Simulation summary

Within r2SCAN+U and HSE06, VNiAg₂S₄ [P-42m] (remark: signs depend on the cell's orientation) is found to have a piezo constant e14 of 0.04 C m⁻² and a piezo constant e36 of 0.01 C m⁻². Within r2SCAN+rVV10 and r2SCAN, MgAl2Te2Se2 [C2] (remark: signs depend on the cell's orientation) is found to have a piezo constant e14 of 0.00 C m⁻², a piezo constant e16 of 0.13 C m⁻², a piezo constant e21 of 0.21 C m⁻², a piezo constant e22 of -0.04 C m⁻², a piezo constant e23 of -0.14 C m⁻² and a piezo constant e25 of 0.03 C m⁻².